Simulation summary

According to DFT-HSE06, Sc2ZrAl5 [I4/mmm] has an electronic density of states near the Fermi level (within about 0.4 eV) of 0.385 states/eV per atom.
At the r²SCAN+rVV10 level, NiSnSb [Pmn2_1] shows an electronic density of states near the Fermi level (within about 0.2 eV) of 0.275 states/eV per atom.
According to DFT-PBEsol, the (10-10) surface of HfZrSn [P-62m] (thickness t = 6.7 Å) has a surface energy of 2.00 J m⁻².
According to DFT-HSE06, Sr2CaAu [Pnma] has a theoretical E_gap of 0.00 eV.
At the HSE12s level, a neutral Ag-on-La antisite (14-fold site) in Mg5La6Ag [Cmmm] (36-atom cell) shows an electronic density of states near the Fermi level (within about 0.4 eV) of 0.899 states/eV per atom.
According to DFT-r2SCAN, a neutral Ni vacancy in Zr3PtNi2Zn3 [P31m] (27-atom cell, from the pure elements) has an E_f of 1.85 eV.
At the DFT-PBEsol level, an In_Si center (5-fold site) in SrCuSi3 [I4mm] (site fraction 1/27) shows an electronic density of states near the Fermi level (within about 0.4 eV) of 0.227 states/eV per atom.
According to BLYP, a Co_Ni center in Ti5Ni4P4 [P-1] (site fraction 1/8) has an electronic density of states near the Fermi level (within about 0.4 eV) of 0.716 states/eV per atom.
According to WC, a neutral Va_Se center (next to 3 Pb and 3 Sn) in Pb2SnSe2Te [P3m1] (24-atom cell, μi = μi(pure element)) (remark: doubtful: it includes the strain energy of another functional's geometry) has an E_f of 2.66 eV.
At the DFT-r2SCAN level, Te substituting for Sb (site 1 of 7) in In7GaAsSb7 [Cm] (1 in 21) (remark: doubtful) shows a substitution energy E_sub of -0.06 eV.
At the HSE12+SOC level, the (110) surface of InGaAsSb [P222_1] (thickness t = 17.3 Å) shows an ionization potential (IP) of 4.97 eV.
At the mTASK level, the (111) surface of Mg6Bi2N [Fm-3m] (thickness t = 5.2 Å) shows a vacuum work function of 3.39 eV.
According to DFT-r2SCAN, the (10-10) surface of PtAg5 [P-62m] (thickness t = 4.3 Å) has an electronic density of states near the Fermi level (within about 0.2 eV) of 0.324 states/eV per atom.
At the PET-OMAD-S (machine-learned potential) level, Ba4CaAg [P4/mmm] shows a VRH shear modulus G of 7.47 GPa, an isotropic Young's modulus in the Voigt–Reuss–Hill (VRH) scheme of 18.53 GPa, a C11 of 26.64 GPa, a C12 of 2.68 GPa, a C13 of 7.60 GPa and a C33 of 18.25 GPa.
At the DFT-r2SCAN level, a neutral Va_Se center in Cs2Mn3Se4 [Ibam] (36-atom host supercell) (remark: not the ground state) shows an average outward displacement of the defect's nearest neighbors of -0.234 Å and a greatest distance moved by any host atom of 0.432 Å.
According to DFT-PBEsol, the (100) surface of Pb3Sn2S4Se [I4mm] (thickness t = 8.3 Å) (remark: doubtful: the cells may differ in a second way, such as a distortion that only some of them made, so their differences needn't come from the stated change) has an ionization potential (IP) of 4.29 eV.
At the DFT-r2SCAN level, the (110) surface of Zr2CrZn [P4/mmm] (thickness t = 6.9 Å) (remark: doubtful: the reference from which the result counts may be unsound) shows a surface energy of 1.45 J m⁻².
At the MS-PBEl level, a Hf_Nb center (site 3 of 3) in Nb5V [C2/m] (site fraction 1/20) shows an electronic density of states near the Fermi level (within about 0.4 eV) of 1.409 states/eV per atom.
According to DFT-r2SCAN, the (10-11) surface of SrMg2P2O8 [P-3] (thickness t = 11.8 Å) has a theoretical minimum direct energy gap of 4.975 eV.
According to N12, Ti6CoCu [I4/mmm] (remark: doubtful: it includes the strain energy of another functional's geometry) has a formation enthalpy of -0.11 eV per atom.
According to HSE12s, the (100) surface of Y4BiTe3 [I4/mmm] (thickness t = 9.2 Å) has a vacuum work function of 2.89 eV.
At the DFT (LDA) level, a neutral In_As center (site 3 of 8) in ordered In0.625Al0.375As [Pm] (32-atom cell, μi = μi(pure element)) (remark: doubtful: it includes the strain energy of another functional's geometry) shows an E_f of 2.23 eV.
According to DFT (LDA), a Tl_Cd center (next to 1 Se and 3 Te) in CdHgSeTe [P2] (site fraction 1/6) has a theoretical E_LUMO − E_HOMO of 0.000 eV.
According to SOGGA, the (11-20) surface of Co3PdNi2 [P3m1] (3.8 Å film) has a vacuum work function of 4.54 eV.
At the DFT-HSE06 level, the (001) surface of CuSn2 [Pnma] (thickness t = 17.6 Å) shows an electronic density of states near the Fermi level (within about 0.2 eV) of 0.334 states/eV per atom.
At the DFT-PBEsol level, Sc4Pt2PdCu [R-3m] shows an electronic density of states near the Fermi level (within about 0.4 eV) of 0.668 states/eV per atom.
According to DFT (LDA), a neutral Va_Zn center (site 1 of 4) in Mg3ScZn8 [P3m1] (36-atom host supercell) has an electronic density of states near the Fermi level (within about 0.4 eV) of 0.359 states/eV per atom.
At the r²SCAN+rVV10 level, a Pd_Rh center in RhIn2 [P4/mmm] (site fraction 1/8) shows an electronic density of states near the Fermi level (within about 0.4 eV) of 0.458 states/eV per atom.
According to LAK, a neutral Va_Au center in KAuSe2 [P4/mbm] (32-atom host supercell) (remark: doubtful) has a total spin moment per cell of 0.333 μB and a maximum local spin moment of 0.029 μB.
At the DFT-r2SCAN level, the (11-20) surface of Zr2Se [P6_3/mmc] (thickness t = 5.2 Å) shows a surface energy of 1.52 J m⁻².
At the DFT-r2SCAN level, a Zn_In center in MgInGaO4 [Imma] (site fraction 1/4) shows a length of lattice vector a of 6.017 Å, a b lattice parameter of 6.090 Å, a unit-cell edge length c of 8.478 Å, an average distance from the dopant site to its 6 nearest neighbors of 2.077 Å and a per-atom volume change ΔV/V0 of -2.039 %.
According to DFT-HSE06, CrCu8 [I4/mmm] has a theoretical E_gap of 0.00 eV.